At the PBEsol+SOC level, YCd2Al2 (I4/mmm) shows a ΔE_f of -0.22 eV/atom. According to HSE06, orthorhombic SnAl2O5 (No. 58) has a calculated lowest direct bandgap of 4.430 eV. According to GGA-PBEsol, Ir2Pd2SbAs (P4mm) has a ΔE_f of -0.21 eV/atom. At the vdW-DF2 level, Hf2VS6 (R-3) (at 3 GPa) (remark: doubtful) shows a mean density of states in a window of roughly ±0.2 eV centred on E_F of 0.500 states/eV per atom.